| compound | space group | case | method | remark | result | measured |
|---|---|---|---|---|---|---|
| ramsdellite titania | - | Li-for-Ti substitution (LiTi), 1 in 8 | DFT-r2SCAN | doubtful | calculated largest energy gap near the Fermi level 1.070 eV | TiO2 (TiO2(B)): band gap = 3.0 eV (n-type) |
| (110)-oriented tetragonal ordered In0.5Al0.5Bi surface | I-42d, tetragonal | 9.3 Å film | DFT-PBEsol | - | surface formation energy 0.39 J m⁻² | - |
| majindeite (Mg2Mo3O8) | - | Sr-for-Mo substitution (SrMo), 1 in 6 | DD-r2SCANH | doubtful: the cells may differ in a second way, such as a distortion that only some of them made, so their differences needn't come from the stated change | calculated largest energy gap near the Fermi level 1.441 eV; calculated ε(lowest unoccupied) − ε(highest occupied) 1.441 eV | - |
| Zn2CdTe3 | Cmc21 | - | DFT-r2SCAN | - | lattice parameter a 13.25 angstrom; lattice constant b 7.653 angstrom; lattice constant c 7.252 angstrom | - |
| BaLaPd2Ga2 | - | (11-20) thin film, about 9 Å thick | DFT-r2SCAN | - | calculated bandgap 0.00 eV | - |
| CuGa2AsSe2 | I-4m2 | Ge substituting for As, 1 in 9 | DFT-PBEsol | - | ΔE_sub 0.78 eV | - |
| rhombohedral Fe3Co3Ni2 | R-3m, rhombohedral | Pt-for-Ni substitution (PtNi), 12.5% Pt | DFT-PBEsol | - | DOS near E_F (about ±0.4 eV) 1.301 states/eV per atom; DOS spin polarization near E_F -32.24 %; net spin magnetization integrated over the cell 53.48 μB; largest on-site spin moment 2.591 μB | - |
| orthorhombic Ta2NbWS8 | Pmm2, orthorhombic | - | r2SCAN+D3(BJ) | - | DOS near E_F (about ±0.4 eV) 0.500 states/eV per atom | - |
| tetragonal Mg2CdZnS4 | I-42m, tetragonal | Hg-for-Cd substitution (HgCd), 1 in 5 | DFT-HSE06 | - | lattice parameter a 5.681 angstrom; lattice constant c 11.22 angstrom; doped-site bond distance d_avg, averaged over the 4 nearest neighbours 2.562 angstrom; relative variation of the volume per atom 0.065 % | - |
| rhombohedral Co2AgCu4 | R3m, rhombohedral | - | EAM (force field) | - | C44 27.27 GPa; Poisson's ratio (Hill) 0.373 | - |
| trigonal ZrPtSe2Te2 | P3m1, trigonal | neutral Zr vacancy (VZr) (next to 6 Se), 36-atom cell | r2SCAN+rVV10 | - | DOS near E_F (about ±0.4 eV) 0.323 states/eV per atom | - |
| (110)-oriented tetragonal Pd5Cu4 surface | I4/mmm, tetragonal | 22.7 Å film | PET-OMat-S (machine-learned potential) | - | surface formation energy 1.50 J m⁻² | - |
| 3R-WS2 | R3m | sheet, 1 layer | HSE06+D3(BJ) | doubtful: it includes the strain energy of another functional's geometry | formation energy from the elements -0.84 eV atom⁻¹ | - |
| monoclinic W3ReSSe7 | Pm, monoclinic | N-for-Se substitution (NSe) (site 5 of 7), 14.3% N | r2SCAN+rVV10 | - | DOS near E_F (about ±0.4 eV) 0.140 states/eV per atom; net spin magnetization integrated over the cell 0.000 μB; largest on-site spin moment 0.000 μB | - |
| Sc2Cu2In | P4/mbm | (100) surface, 7.1 Å film | SCAN+rVV10 | doubtful: it includes the strain energy of another functional's geometry | surface formation energy 1.77 J m⁻² | - |
| (100)-oriented tetragonal BaCdAsF surface | P4/nmm, tetragonal | 10.9 Å film | DFT-HSE06 | - | IP 3.98 eV | - |